Computed values

| compound | system | method | remark | result |
|---|---|---|---|---|
| amorphous Ga2O3 | Ga atom (bonded to 5 O; to 4 O without the defect; 2.56 Å from the defect) at interstitial H (charge -1; as a hydroxyl; nearest metals Ga at 2.5 Å, Ga at 2.6 Å, Ga at 3.1 Å, Ga at 3.1 Å and Ga at 3.2 Å) | HSE06 on r2SCAN geometries | such values missed their lab check; a learned potential made the glass; metals trap two of the electrons; includes a lasting rearrangement of the glass | C_Q (e²qQ/h) of ⁷¹Ga -17.1 MHz |
| In-Ga-O in the amorphous phase (In:Ga at. ratio 1:5) | Ga atom (bonded to 5 O; 3.70 Å from the defect) at an O vacancy holding one H (charge +1; as H on metal; the missing O was bonded to 3 Ga; nearest metals Ga at 1.9 Å, Ga at 2.1 Å, Ga at 2.4 Å, Ga at 3.4 Å and Ga at 3.6 Å) | r²SCAN | such values missed their lab check; a learned potential made the glass; includes a lasting rearrangement of the glass | C_Q (e²qQ/h) of ⁷¹Ga -12.5 MHz; electric-field-gradient (EFG) asymmetry η 0.79 |
| amorphous In-Ga-Zn-O (In:Ga:Zn = 2:3:1) | Ga atom (neighbours O at 1.84, 1.86, 1.87 and 1.94 Å; H at 1.89 Å; nearest metal In at 3.02 Å; 1.89 Å from the defect) at interstitial H (charge -1; as H on metal; nearest metals Ga at 1.9 Å, Ga at 2.0 Å, In at 2.0 Å, Zn at 2.6 Å and In at 3.3 Å) | LAK on r2SCAN geometries | such values missed their lab check; a learned potential made the glass; usually not the lowest form at this charge | C_Q (e²qQ/h) of ⁷¹Ga 10.9 MHz; electric-field-gradient (EFG) asymmetry η 0.56 |
| In-Ga-O in the amorphous phase (In:Ga at. ratio 1:2) | Ga atom (bonded to 5 O at 1.86 to 2.06 Å) (the higher in coupling of 2 such), non-defective cell, melt-quench realization 8 | HSE06 on r2SCAN geometries | such values missed their lab check; a learned potential made the glass | C_Q (e²qQ/h) of ⁷¹Ga -10.6 MHz |